r²SCAN+U gives CsWF6 [C2/c] an electron density-of-states effective mass of 22 m_0, a CB effective density of states at 300 K of 2.5e+21 cm^-3, a ΔE to next CB (same spin) of 0.00 eV, an absolute energy difference between the majority- and minority-spin conduction band edges of 0.47 eV, a density of states effective mass of holes of 15 m_0 and a 300 K effective density of valence-band states N<sub>V</sub> of 1.4e+21 cm^-3.

r²SCAN+U gives CuF<sub>8</sub>NaNi<sub>2</sub> [Cmmm] an electron density-of-states effective mass of 3.8 m_0, a CB effective density of states at 300 K of 1.8e+20 cm^-3, a ΔE to next CB (same spin) of 0.54 eV, a m<sub>h</sub> of 12 m_0, a density of states effective mass of holes of 20 m_0 and a 300 K effective density of valence-band states N<sub>V</sub> of 2.2e+21 cm^-3.

r²SCAN+rVV10 gives BaSbO2At [Cmcm, no. 63] an electron density-of-states effective mass of 1.1 m_0, a CB effective density of states at 300 K of 2.9e+19 cm^-3, a CB1–CB2 separation of 0.59 eV, a m<sub>h</sub> of 2.3 m_0, a density of states effective mass of holes of 3.8 m_0 and a 300 K effective density of valence-band states N<sub>V</sub> of 1.8e+20 cm^-3.

r²SCAN gives ScCdNaF6 [P4_2nm, no. 102] an electron density-of-states effective mass of 0.68 m_0, a CB effective density of states at 300 K of 1.4e+19 cm^-3, a CB1–CB2 separation of 0.70 eV, a m<sub>h</sub> of 5.3 m_0, a density of states effective mass of holes of 16 m_0 and a 300 K effective density of valence-band states N<sub>V</sub> of 1.6e+21 cm^-3.

r²SCAN+U predicts that FeMgO<sub>8</sub>Se<sub>2</sub> [I-4m2] has an electron density-of-states effective mass of 0.45 m_0, a CB effective density of states at 300 K of 7.5e+18 cm^-3, a ΔE to next CB (same spin) of 1.23 eV, a m<sub>h</sub> of 37 m_0, a density of states effective mass of holes of 21 m_0 and a 300 K effective density of valence-band states N<sub>V</sub> of 2.4e+21 cm^-3.

r²SCAN predicts that InSe<sub>3</sub>V [P2<sub>1</sub>/m] has an electron density-of-states effective mass of 0.88 m_0, a CB effective density of states at 300 K of 2.1e+19 cm^-3, a ΔE to next CB (same spin) of 0.37 eV, a m<sub>h</sub> of 4.2 m_0, a density of states effective mass of holes of 3.7 m_0 and a 300 K effective density of valence-band states N<sub>V</sub> of 1.8e+20 cm^-3.

r²SCAN+U+rVV10 predicts that CsYMnBr6 [P312] has an electron density-of-states effective mass of 1.4 m_0, a CB effective density of states at 300 K of 4.1e+19 cm^-3, a ΔE to next CB (same spin) of 0.04 eV, an absolute energy difference between the majority- and minority-spin conduction band edges of 0.06 eV, a m<sub>h</sub> of 7.5 m_0 and a density of states effective mass of holes of 6.5 m_0.

r²SCAN+rVV10 predicts that AsCs<sub>2</sub>Na [P6<sub>3</sub>/mmc] has an electron density-of-states effective mass of 0.19 m_0, a CB effective density of states at 300 K of 2.2e+18 cm^-3, a CB1–CB2 separation of 1.32 eV, a m<sub>h</sub> of 4.1 m_0, a density of states effective mass of holes of 9.8 m_0 and a 300 K effective density of valence-band states N<sub>V</sub> of 7.7e+20 cm^-3.

r²SCAN+rVV10 gives C<sub>8</sub>H<sub>16</sub>Ba<sub>2</sub>O<sub>14</sub> [P-1] an electron density-of-states effective mass of 10 m_0, a CB effective density of states at 300 K of 8.1e+20 cm^-3, a CB1–CB2 separation of 0.30 eV, a m<sub>h</sub> of 4.9 m_0, a density of states effective mass of holes of 6.3 m_0 and a 300 K effective density of valence-band states N<sub>V</sub> of 3.9e+20 cm^-3.

r²SCAN predicts that Tl2CuPu3O12 [C2/m] has an electron density-of-states effective mass of 4.1 m_0, a CB effective density of states at 300 K of 2e+20 cm^-3, a ΔE to next CB (same spin) of 0.13 eV, a m<sub>h</sub> of 2.1 m_0, a density of states effective mass of holes of 2.6 m_0 and a 300 K effective density of valence-band states N<sub>V</sub> of 1.1e+20 cm^-3.

r²SCAN+rVV10 gives Cs3Ta2AsS11 [P21/c] an electron density-of-states effective mass of 5.1 m_0, a CB effective density of states at 300 K of 2.9e+20 cm^-3, a CB1–CB2 separation of 0.00 eV, a m<sub>h</sub> of 6.9 m_0, a density of states effective mass of holes of 5.9 m_0 and a 300 K effective density of valence-band states N<sub>V</sub> of 3.6e+20 cm^-3.

r²SCAN+rVV10 predicts that C<sub>16</sub>H<sub>12</sub>Cl<sub>2</sub>O<sub>2</sub> [P-1] has an electron density-of-states effective mass of 9.4 m_0, a CB effective density of states at 300 K of 7.2e+20 cm^-3, a CB1–CB2 separation of 0.01 eV, a m<sub>h</sub> of 8.4 m_0, a density of states effective mass of holes of 8.5 m_0 and a 300 K effective density of valence-band states N<sub>V</sub> of 6.3e+20 cm^-3.

r²SCAN gives F<sub>6</sub>HfSn [C2/m] an electron density-of-states effective mass of 1.7 m_0, a CB effective density of states at 300 K of 5.4e+19 cm^-3, a CB1–CB2 separation of 0.35 eV, a m<sub>h</sub> of 0.91 m_0, a density of states effective mass of holes of 1.8 m_0 and a 300 K effective density of valence-band states N<sub>V</sub> of 6.3e+19 cm^-3.

r²SCAN predicts that CsGaO2 [Pbca] has an electron density-of-states effective mass of 0.35 m_0, a CB effective density of states at 300 K of 5.2e+18 cm^-3, a CB1–CB2 separation of 0.64 eV, a m<sub>h</sub> of 8.2 m_0, a density of states effective mass of holes of 11 m_0 and a 300 K effective density of valence-band states N<sub>V</sub> of 9.3e+20 cm^-3.

r²SCAN+rVV10 predicts that Np2O2IBr [P4mm] has an electron density-of-states effective mass of 1.0 m_0, a CB effective density of states at 300 K of 2.6e+19 cm^-3, a ΔE to next CB (same spin) of 0.23 eV, an absolute energy difference between the majority- and minority-spin conduction band edges of 0.37 eV, a m<sub>h</sub> of 5.5 m_0 and a density of states effective mass of holes of 5.0 m_0.

r²SCAN+rVV10 gives C<sub>7</sub>H<sub>13</sub>N<sub>3</sub>O<sub>3</sub> [P-1] an electron density-of-states effective mass of 6.2 m_0, a CB effective density of states at 300 K of 3.9e+20 cm^-3, a CB1–CB2 separation of 0.04 eV, a m<sub>h</sub> of 17 m_0, a density of states effective mass of holes of 18 m_0 and a 300 K effective density of valence-band states N<sub>V</sub> of 1.9e+21 cm^-3.

r²SCAN+rVV10 predicts that alphaII-vanadium oxyphosphate has an electron density-of-states effective mass of 6.5 m_0, a CB effective density of states at 300 K of 4.1e+20 cm^-3, a CB1–CB2 separation of 0.23 eV, a m<sub>h</sub> of 7.8 m_0, a density of states effective mass of holes of 20 m_0 and a 300 K effective density of valence-band states N<sub>V</sub> of 2.3e+21 cm^-3.

r²SCAN gives Ga4SnS7 [Pmn21] an electron density-of-states effective mass of 2.6 m_0, a CB effective density of states at 300 K of 1e+20 cm^-3, a CB1–CB2 separation of 0.00 eV, a m<sub>h</sub> of 3.5 m_0, a density of states effective mass of holes of 5.9 m_0 and a 300 K effective density of valence-band states N<sub>V</sub> of 3.6e+20 cm^-3.

r²SCAN+U+rVV10 gives CaCl<sub>9</sub>K<sub>3</sub>Mn<sub>2</sub> [P-3m1] an electron density-of-states effective mass of 8.4 m_0, a CB effective density of states at 300 K of 6.1e+20 cm^-3, a ΔE to next CB (same spin) of 0.01 eV, a m<sub>h</sub> of 6.4 m_0, a density of states effective mass of holes of 11 m_0 and a 300 K effective density of valence-band states N<sub>V</sub> of 9.5e+20 cm^-3.

r²SCAN+rVV10 predicts that Bi<sub>3</sub>ScSr<sub>3</sub> [C2/m] has an electron density-of-states effective mass of 1.2 m_0, a CB effective density of states at 300 K of 3.3e+19 cm^-3, a CB1–CB2 separation of 0.35 eV, a m<sub>h</sub> of 0.61 m_0, a density of states effective mass of holes of 0.66 m_0 and a 300 K effective density of valence-band states N<sub>V</sub> of 1.3e+19 cm^-3.

r²SCAN predicts that Cu<sub>2</sub>F<sub>2</sub>O<sub>4</sub>Sr<sub>3</sub> [I4/mmm] has an electron density-of-states effective mass of 3.1 m_0, a CB effective density of states at 300 K of 1.4e+20 cm^-3, a ΔE to next CB (same spin) of 0.00 eV, a m<sub>h</sub> of 0.50 m_0, a density of states effective mass of holes of 3.2 m_0 and a 300 K effective density of valence-band states N<sub>V</sub> of 1.5e+20 cm^-3.

r²SCAN+rVV10 gives K4Ba2SnP4 [Cc] an electron density-of-states effective mass of 0.31 m_0, a CB effective density of states at 300 K of 4.3e+18 cm^-3, a CB1–CB2 separation of 0.84 eV, a m<sub>h</sub> of 3.3 m_0, a density of states effective mass of holes of 4.7 m_0 and a 300 K effective density of valence-band states N<sub>V</sub> of 2.5e+20 cm^-3.

r²SCAN+rVV10 gives Np<sub>2</sub>Rb<sub>3</sub>S<sub>6</sub>Tl [C2/m] an electron density-of-states effective mass of 14 m_0, a CB effective density of states at 300 K of 1.4e+21 cm^-3, a ΔE to next CB (same spin) of 0.10 eV, a m<sub>h</sub> of 2.1 m_0, a density of states effective mass of holes of 2.5 m_0 and a 300 K effective density of valence-band states N<sub>V</sub> of 9.7e+19 cm^-3.

r²SCAN+rVV10 predicts that B<sub>2</sub>Li<sub>2</sub>O<sub>6</sub>Sn [P-3] has an electron density-of-states effective mass of 0.67 m_0, a CB effective density of states at 300 K of 1.4e+19 cm^-3, a CB1–CB2 separation of 2.72 eV, a m<sub>h</sub> of 5.3 m_0, a density of states effective mass of holes of 24 m_0 and a 300 K effective density of valence-band states N<sub>V</sub> of 3e+21 cm^-3.